{"compound": "amorphous GaZnO_x (Ga/Zn = 1/5)", "system": "O atom (bonded to 1 Ga and 2 Zn; 2.95 Å from the defect) at an O vacancy holding one H (charge +1; as H on metal; the missing O was bonded to 1 Ga and 2 Zn; nearest metals Zn at 1.7 Å, Zn at 1.8 Å, Ga at 2.9 Å, Zn at 3.0 Å and Zn at 3.5 Å)", "method": "DFT-r2SCAN", "remark": "not checked against measurements; a learned potential made the glass; without the cell's charged background, about 0.2 eV higher per unit of positive charge; with the core hole its sign may differ", "initial-state O 1s binding-energy shift (relative to its element's mean in the defect-free film) [eV]": -0.46, "initial-state O 1s binding-energy shift (relative to the same atom without the defect) [eV]": 0.01}